DFT results

crystal & space group & system & functional & result \\
\hline
HfO4W(010) surface & Pmmm & 17.1-Å-thick slab & WC & surface formation energy 1.2 J/m^2 \\
ordered Sc0.5In0.5N(110) surface & P4/mmm & 6.8-Å-thick slab & DFT (PBEsol) & vacuum work function 3.9 eV \\
CMo2NTi2(100) surface & I-4m2 & 8.5-Å-thick slab & DFT (r2SCAN) & electronic density of states near the Fermi level (within about 0.2 eV) 0.660 states/eV per atom \\
ordered NiGe0.5Si0.5(010) surface & Pmc2_1 & 17.2-Å-thick slab & DFT (PBE) & surface formation energy 1.9 J/m^2 \\